Computed values

crystal  symmetry  system  functional  remark  result
AgAl5  P3m1  neutral B interstitial, 48-atom cell  r2SCAN+SOC  -  density of states within about 0.4 eV of the Fermi level 0.341 states/eV per atom
Sc₂IrPtIn₄  Amm2  V_In× (12-fold site), supercell of 24 atoms  DFT-LDA  -  density of states within about 0.4 eV of the Fermi level 0.544 states/eV per atom
TaNb₆  I4/mmm  -  OFR2  -  density of states within about 0.4 eV of the Fermi level 1.437 states/eV per atom
Ag₈Sn  I4/mmm  -  r2SCAN+SOC  doubtful  density of states within about 0.4 eV of the Fermi level 0.252 states/eV per atom
Y₄O  Pm3̄m  -  r2SCAN meta-GGA  -  density of states within about 0.4 eV of the Fermi level 1.159 states/eV per atom
Ba₃Pd₄Zn₄  I4̄2m  Au_Zn, 1 out of 12  r2SCAN+D3(BJ)-ATM+SOC  -  density of states within about 0.4 eV of the Fermi level 0.524 states/eV per atom
Zr2InN  P21/m  -  DFT (PBEsol)  -  density of states within about 0.4 eV of the Fermi level 0.517 states/eV per atom
auricupride (AuCu₃)  -  -  WC  -  density of states within about 0.4 eV of the Fermi level 0.275 states/eV per atom
AgCu7  Cmmm  neutral Ag-on-Cu antisite (site 2 of 3), 32-atom cell  AM05  -  density of states within about 0.4 eV of the Fermi level 0.290 states/eV per atom
Ti₄CrCN₄  R3m  Hf_Ti (site 2 of 4), 1 out of 16  r2SCAN+rVV10  -  density of states within about 0.4 eV of the Fermi level 0.318 states/eV per atom; spin polarisation near the Fermi level -2.44 %; net spin moment of the cell 10.38 μB; largest spin moment on one atom 2.454 μB
Co5NiAg2  Cm  -  HSE06 hybrid DFT  -  density of states within about 0.4 eV of the Fermi level 0.321 states/eV per atom; spin polarisation near the Fermi level -37.76 %; largest spin moment on one atom 2.135 μB
niobium(IV) sulfide  R3̄m  -  r2SCAN+D3(BJ)  -  density of states within about 0.4 eV of the Fermi level 0.512 states/eV per atom
MnS2  -  Fe substituting for Mn in a sheet, 8.33% Fe  DFT (PBEsol)  -  density of states within about 0.4 eV of the Fermi level 0.425 states/eV per atom; spin polarisation near the Fermi level -28.06 %; net spin moment of the cell 30.99 μB; largest spin moment on one atom 2.613 μB
LaScAl₄  C2/m  Sc_La×, supercell of 36 atoms  rSCAN  -  density of states within about 0.4 eV of the Fermi level 0.546 states/eV per atom
HfZr₂TaN₄  P3m1  V_Hf×, supercell of 32 atoms  optB88-vdW  -  density of states within about 0.4 eV of the Fermi level 0.249 states/eV per atom
Rh₃Pt  Pm3̄m  Nᵢ×, supercell of 32 atoms  DFT (PBEsol)  -  density of states within about 0.4 eV of the Fermi level 1.458 states/eV per atom
LaBCO  P4mm  C_O (site 3 of 4), 1 out of 28  optB88-vdW  -  density of states within about 0.4 eV of the Fermi level 0.429 states/eV per atom
Si₆C₅Ge  P4̄m2  V_Si× (site 1 of 3), supercell of 48 atoms  DFT (PBEsol)  -  density of states within about 0.4 eV of the Fermi level 0.116 states/eV per atom
NdFe₄Al₈  I4/mmm  Fe_Al× (14-fold site), supercell of 26 atoms  DFT (PBEsol)  -  density of states within about 0.4 eV of the Fermi level 1.050 states/eV per atom; spin polarisation near the Fermi level 18.19 %; net spin moment of the cell 19.8 μB; largest spin moment on one atom 2.867 μB
Sc₄ZrTaCo₆  I4/mmm  -  r2SCAN meta-GGA  -  density of states within about 0.4 eV of the Fermi level 0.407 states/eV per atom; spin polarisation near the Fermi level 52.55 %; shear modulus (Hill average) 74.27 GPa; Young's modulus (Hill average) 185.5 GPa; largest spin moment on one atom 1.245 μB; energy of mixing from Sc2ZrCo3 and Sc2TaCo3 in the P4/mmm structure 5.485 meV/atom
SrPdAu₄  P6̄m2  Pd_Au× (8-fold site), supercell of 36 atoms  r2SCAN+rVV10  doubtful  density of states within about 0.4 eV of the Fermi level 0.231 states/eV per atom
Heusler ErPd₂In  -  -  TM  -  density of states within about 0.4 eV of the Fermi level 1.451 states/eV per atom; spin polarisation near the Fermi level -64.67 %; largest spin moment on one atom 2.778 μB
TiW2MoAl12  Pmm2  -  HSEsol+SOC  -  density of states within about 0.4 eV of the Fermi level 0.291 states/eV per atom
Ti₃Ir₂In₃  P6̄2m  -  r2SCAN+SOC  -  density of states within about 0.4 eV of the Fermi level 0.444 states/eV per atom